Formula & Space group & Theory & Result \\
\hline
CaCo2(PO4)2 & P-1, triclinic & r²SCAN+U & density of states effective mass for electrons 20 m₀; electron effective density of states (Nc) at 300 K 2.3e+21 cm⁻³; splitting between the lowest CB and the next like-spin CB 0.07 eV; separation between the spin-up and spin-down conduction band minima 0.35 eV; effective mass of holes 27 m₀; density-of-states mass m_d* for holes 13 m₀ \\
RbLaSnS4 & P21/m, monoclinic & r²SCAN+rVV10 & density of states effective mass for electrons 1.2 m₀; electron effective density of states (Nc) at 300 K 3.3e+19 cm⁻³; energy difference between the first and second conduction bands 0.30 eV; effective mass of holes 0.85 m₀; density-of-states mass m_d* for holes 1.9 m₀; effective DOS N_v (T = 300 K) 6.7e+19 cm⁻³ \\
Li2AgRhBr6 & R3, rhombohedral & r2SCAN & density of states effective mass for electrons 5.1 m₀; electron effective density of states (Nc) at 300 K 2.9e+20 cm⁻³; energy difference between the first and second conduction bands 0.26 eV; effective mass of holes 6.6 m₀; density-of-states mass m_d* for holes 14 m₀; effective DOS N_v (T = 300 K) 1.4e+21 cm⁻³ \\
ordered Cd0.5Zn0.5Te0.75Se0.25 & C2, monoclinic & r²SCAN+rVV10 & density of states effective mass for electrons 0.11 m₀; electron effective density of states (Nc) at 300 K 8.6e+17 cm⁻³; energy difference between the first and second conduction bands 1.37 eV; effective mass of holes 0.51 m₀; density-of-states mass m_d* for holes 0.78 m₀; effective DOS N_v (T = 300 K) 1.7e+19 cm⁻³ \\
CsY5S8 & C2/m, monoclinic & r²SCAN+rVV10 & density of states effective mass for electrons 1.0 m₀; electron effective density of states (Nc) at 300 K 2.5e+19 cm⁻³; energy difference between the first and second conduction bands 0.35 eV; effective mass of holes 1.7 m₀; density-of-states mass m_d* for holes 3.0 m₀; effective DOS N_v (T = 300 K) 1.3e+20 cm⁻³ \\
Ca3Si3O8(OH)2 & P-1, triclinic & r2SCAN & density of states effective mass for electrons 0.49 m₀; electron effective density of states (Nc) at 300 K 8.5e+18 cm⁻³; energy difference between the first and second conduction bands 1.28 eV; effective mass of holes 6.7 m₀; density-of-states mass m_d* for holes 6.6 m₀; effective DOS N_v (T = 300 K) 4.2e+20 cm⁻³ \\
Ag3TiF7 & R3m, rhombohedral & r2SCAN & density of states effective mass for electrons 0.71 m₀; electron effective density of states (Nc) at 300 K 1.5e+19 cm⁻³; energy difference between the first and second conduction bands 0.72 eV; effective mass of holes 12 m₀; density-of-states mass m_d* for holes 24 m₀; effective DOS N_v (T = 300 K) 3e+21 cm⁻³ \\
GaCr2VO6 & R3, rhombohedral & r²SCAN+U & density of states effective mass for electrons 18 m₀; electron effective density of states (Nc) at 300 K 1.9e+21 cm⁻³; splitting between the lowest CB and the next like-spin CB 0.71 eV; density-of-states mass m_d* for holes 33 m₀; effective DOS N_v (T = 300 K) 4.7e+21 cm⁻³; energy offset ΔE to the next same-spin valence band 0.00 eV \\
CdGa2Br2Cl6 & P-3, trigonal & r²SCAN+rVV10 & density of states effective mass for electrons 0.47 m₀; electron effective density of states (Nc) at 300 K 8e+18 cm⁻³; energy difference between the first and second conduction bands 1.39 eV; effective mass of holes 4.2 m₀; density-of-states mass m_d* for holes 7.1 m₀; effective DOS N_v (T = 300 K) 4.7e+20 cm⁻³ \\
K2Zr2O5 & Pnna, orthorhombic & r2SCAN & density of states effective mass for electrons 2.6 m₀; electron effective density of states (Nc) at 300 K 1.1e+20 cm⁻³; energy difference between the first and second conduction bands 0.00 eV; effective mass of holes 29 m₀; density-of-states mass m_d* for holes 28 m₀; effective DOS N_v (T = 300 K) 3.8e+21 cm⁻³ \\
AmOS & Cmce, orthorhombic & r2SCAN & density of states effective mass for electrons 28 m₀; electron effective density of states (Nc) at 300 K 3.6e+21 cm⁻³; splitting between the lowest CB and the next like-spin CB 0.00 eV; effective mass of holes 8.2 m₀; density-of-states mass m_d* for holes 11 m₀; effective DOS N_v (T = 300 K) 9.1e+20 cm⁻³ \\
CsBi(SO4)2 & R-3, rhombohedral & r2SCAN & density of states effective mass for electrons 1.1 m₀; electron effective density of states (Nc) at 300 K 2.9e+19 cm⁻³; energy difference between the first and second conduction bands 0.18 eV; effective mass of holes 10 m₀; density-of-states mass m_d* for holes 16 m₀; effective DOS N_v (T = 300 K) 1.6e+21 cm⁻³ \\
ZnRh2Te4 & Fd-3m, cubic & r²SCAN+rVV10 & density of states effective mass for electrons 2.6 m₀; electron effective density of states (Nc) at 300 K 1.1e+20 cm⁻³; energy difference between the first and second conduction bands 0.00 eV; effective mass of holes 1.9 m₀; density-of-states mass m_d* for holes 4.7 m₀; effective DOS N_v (T = 300 K) 2.6e+20 cm⁻³ \\
Bi4SiSe7 & P-3m1, trigonal & r²SCAN+rVV10 & density of states effective mass for electrons 0.26 m₀; electron effective density of states (Nc) at 300 K 3.3e+18 cm⁻³; energy difference between the first and second conduction bands 0.13 eV; effective mass of holes 1.0 m₀; density-of-states mass m_d* for holes 3.1 m₀; effective DOS N_v (T = 300 K) 1.4e+20 cm⁻³ \\
Y2MgGeO6 & R-3, rhombohedral & r2SCAN & density of states effective mass for electrons 2.6 m₀; electron effective density of states (Nc) at 300 K 1.1e+20 cm⁻³; energy difference between the first and second conduction bands 0.05 eV; effective mass of holes 2.1 m₀; density-of-states mass m_d* for holes 5.7 m₀; effective DOS N_v (T = 300 K) 3.4e+20 cm⁻³ \\
Cu6PS5Br & R3c, rhombohedral & r2SCAN & density of states effective mass for electrons 0.56 m₀; electron effective density of states (Nc) at 300 K 1e+19 cm⁻³; energy difference between the first and second conduction bands 0.57 eV; effective mass of holes 1.1 m₀; density-of-states mass m_d* for holes 2.0 m₀; effective DOS N_v (T = 300 K) 7.3e+19 cm⁻³ \\
MnScInBr6 & P312, trigonal & r²SCAN+U+rVV10 & density of states effective mass for electrons 7.1 m₀; electron effective density of states (Nc) at 300 K 4.7e+20 cm⁻³; splitting between the lowest CB and the next like-spin CB 0.00 eV; effective mass of holes 0.88 m₀; density-of-states mass m_d* for holes 0.95 m₀; effective DOS N_v (T = 300 K) 2.3e+19 cm⁻³ \\
RbCaBrCl2 & P4/mmm & r²SCAN+rVV10 & density of states effective mass for electrons 0.41 m₀; electron effective density of states (Nc) at 300 K 6.5e+18 cm⁻³; energy difference between the first and second conduction bands 0.44 eV; effective mass of holes 2.0 m₀; density-of-states mass m_d* for holes 5.1 m₀; effective DOS N_v (T = 300 K) 2.9e+20 cm⁻³ \\
BaSi7N10 & Pc, monoclinic & r2SCAN & density of states effective mass for electrons 0.89 m₀; electron effective density of states (Nc) at 300 K 2.1e+19 cm⁻³; energy difference between the first and second conduction bands 0.38 eV; effective mass of holes 2.7 m₀; density-of-states mass m_d* for holes 3.5 m₀; effective DOS N_v (T = 300 K) 1.6e+20 cm⁻³ \\
Tl3LaTm2Te6 & C2/m, monoclinic & r²SCAN+rVV10 & density of states effective mass for electrons 3.0 m₀; electron effective density of states (Nc) at 300 K 1.3e+20 cm⁻³; energy difference between the first and second conduction bands 0.00 eV; effective mass of holes 0.25 m₀; density-of-states mass m_d* for holes 0.24 m₀; effective DOS N_v (T = 300 K) 3e+18 cm⁻³ \\
C14H18N12O8Zn & P-1 & r²SCAN+rVV10 & density of states effective mass for electrons 7.1 m₀; electron effective density of states (Nc) at 300 K 4.7e+20 cm⁻³; energy difference between the first and second conduction bands 0.21 eV; effective mass of holes 6.1 m₀; density-of-states mass m_d* for holes 8.2 m₀; effective DOS N_v (T = 300 K) 5.9e+20 cm⁻³ \\
KPd(SO4)2 & C2/m, monoclinic & r2SCAN & density of states effective mass for electrons 4.6 m₀; electron effective density of states (Nc) at 300 K 2.5e+20 cm⁻³; splitting between the lowest CB and the next like-spin CB 0.47 eV; effective mass of holes 8.2 m₀; density-of-states mass m_d* for holes 8.3 m₀; effective DOS N_v (T = 300 K) 6e+20 cm⁻³ \\
Rb2NiBr2Cl2 & Cmmm, orthorhombic & r²SCAN+U+rVV10 & density of states effective mass for electrons 27 m₀; electron effective density of states (Nc) at 300 K 3.5e+21 cm⁻³; splitting between the lowest CB and the next like-spin CB 0.53 eV; effective mass of holes 3.4 m₀; density-of-states mass m_d* for holes 7.0 m₀; effective DOS N_v (T = 300 K) 4.6e+20 cm⁻³ \\
AuOCl & R-3, rhombohedral & r2SCAN & density of states effective mass for electrons 1.9 m₀; electron effective density of states (Nc) at 300 K 6.6e+19 cm⁻³; energy difference between the first and second conduction bands 0.45 eV; effective mass of holes 8.3 m₀; density-of-states mass m_d* for holes 16 m₀; effective DOS N_v (T = 300 K) 1.7e+21 cm⁻³ \\